Simulation summary

CoTi2Se4, film, in (110) orientation,, about 10 Å thick, with S for the outermost Se; r2SCAN (remark: doubtful); electron work function 4.8 eV
Ba3SnCl2 in #71; PET-OMat-S (machine-learned potential); Voigt–Reuss–Hill shear modulus 10.04 GPa; VRH Young's modulus 25.45 GPa; VRH Poisson's ratio 0.268; isotropic aggregate VP 2.741 km/s; transverse acoustic velocity vT in polycrystalline form 1.543 km/s; Debye temperature derived from elastic moduli 150.1 K
Sc3GeN2 in #194, point defect C_{N}, 1 in 12; HSE03; density of states within about 0.4 eV of the Fermi energy 0.192 states/eV per atom
In4Ga3N7 in #119, point defect C_{N} (site 1 of 4), 7.14% C; r2SCAN; cell parameter a 3.364 angstrom; unit cell dimension c 34.06 angstrom; average nearest-neighbor distance at the 4-coordinate dopant site 2.088 angstrom; per-atom volume change ΔV/V0 0.726 %
HfPdAgIn in #216; PET-OMAD-S (machine-learned potential); mean atomic volume 18 Å^3/atom
Sb2STe2 in P2/m, sheet, 3 layers; rev-vdW-DF2 (remark: doubtful: differences from other cells or methods may come from unequal k-meshes, smearings or other settings); cleavage energy 0.3 J/m²
dittmarite-type KH2CoPO5, neutral point defect P_{Co}, 40-atom cell, from the pure elements; r2SCAN (remark: doubtful); ΔEf 2.3 eV
PrCoGe3 in I4mm, (100) surface, 4.2 Å film; SOGGA (remark: doubtful); electron work function 4.3 eV
Ge2Si5C in Cm, Sn substituting for Si (site 4 of 5), 1 in 30; r2SCAN; substitution energy E_sub 0.1 eV
MnGaGe in P4/nmm, Cu substituting for Ge, 1 in 8; HSE06 (remark: doubtful); total magnetization of the cell 26.09 μ_B
In3Ga2P2As3 in #8, neutral point defect In_{Ga} (next to 3 As and 1 P), 30-atom cell, from the pure elements; rMS-RPBEl (remark: doubtful: it includes the strain energy of another functional's geometry); ΔEf 0.4 eV
GeSb4STe6 in P-3m1, Bi substituting for Sb (next to 6 Te), 1 in 12; r2SCAN+rVV10; cell parameter a 4.228 angstrom; unit cell dimension c 23.55 angstrom; average nearest-neighbor distance at the 6-coordinate dopant site 3.133 angstrom; per-atom volume change ΔV/V0 0.533 %
MgZn2SnSe4 in #121; PET-OMAD-S (machine-learned potential) (remark: doubtful: the cell and its end members may not have kept one structure); ΔH_mix relative to Zn3SnSe4 (I-42m) and Mg3SnSe4 (I-42m) 11.92 meV per atom
ZrTi2N3 in P-3m1, Mn substituting for Ti (site 1 of 2), 25% Mn; HISS; total magnetization of the cell 0.794 μ_B; maximum local spin moment 0.975 μ_B
Au2Sb in #194, (11-20) surface plane, 10.4 Å film; HSE06 (remark: doubtful); density of states within about 0.2 eV of the Fermi energy 0.463 states/eV per atom
Y2Pt4AgAl3 in #115; PBEsol; compression modulus 137 GPa
YC3O6H3 in #160, neutral point defect V_{C}, 26-atom cell; PBEsol; total magnetization of the cell 2 μ_B; maximum local spin moment 1.127 μ_B
HfAs in #160, point defect Zr_{Hf} (site 2 of 2), 1 in 14; r2SCAN+SOC (remark: doubtful: it includes the strain energy of another functional's geometry); substitution energy E_sub -0.5 eV
MnWN2 in #194, point defect Mo_{W}, 1 in 8; PBEsol; density of states within about 0.4 eV of the Fermi energy 0.432 states/eV per atom; spin polarization around the Fermi energy -6.51 %; total magnetization of the cell 19.46 μ_B; maximum local spin moment 2.236 μ_B
ScIn3Si4O14 in #166; rSCAN; mean atomic volume 9 Å^3/atom
MgZn5S2Se4 in Cm, neutral Mg-on-Zn antisite (site 5 of 5), 24-atom cell, from the pure elements; PBEsol; ΔEf -1.0 eV
Sc4RhZnGa2 in #166; r2SCAN+SOC; density of states within about 0.4 eV of the Fermi energy 0.490 states/eV per atom
Ga3Al2P2As3 in #8, point defect Pb_{Al} (site 2 of 2), 1 in 6; r2SCAN+rVV10; substitution energy E_sub 2.6 eV
AuRhO2 in P63/mmc, neutral Au-on-Rh antisite, 32-atom cell; HSE12s; calculated maximum gap around the Fermi energy 0.937 eV; calculated HOMO-LUMO gap 0.937 eV; total magnetization of the cell 2 μ_B; maximum local spin moment 0.951 μ_B
BeGeN2 in #33, (010) surface plane, 14.8 Å film; HSE06; valence band maximum below the vacuum level 6.8 eV
AuCoF6, nanosheet; PBEsol; maximum local spin moment 2.824 μ_B
La5Pb3Se in #193, neutral point defect Xe_{i}, 36-atom cell; r2SCAN; density of states within about 0.4 eV of the Fermi energy 0.664 states/eV per atom
SrLaAg2Ge2 in P-3m1; PET-OMAD-S (machine-learned potential) (remark: doubtful: it relaxed to a cell whose proportions differ from the given one's by over 8%); Voigt–Reuss–Hill shear modulus 33.05 GPa; VRH Young's modulus 83.29 GPa; c11 132.2 GPa; c12 43.74 GPa; c13 34.00 GPa; c33 66.04 GPa
Ba2CuP2O8 in #12, (001) surface plane, 19.8 Å film; PBEsol (remark: not the ground state); net magnetization 0.1 μ_B/atom
Sc2Ag2HfZrS8 in #12; PBEsol; directionally averaged hole effective mass (harmonic mean) 0.317 m_0; ΔH_mix relative to ScAgZrS4 (Imma) and ScAgHfS4 (Imma) 0.058 meV per atom
ordered Hf0.5Ti4.5Ge3 in #149, point defect As_{Ge}, 1 in 12; PBEsol; density of states within about 0.4 eV of the Fermi energy 0.763 states/eV per atom
HgZn4SeTe4 in #8, (010) surface plane, 4.3 Å film; r2SCAN+rVV10; valence band maximum below the vacuum level 5.6 eV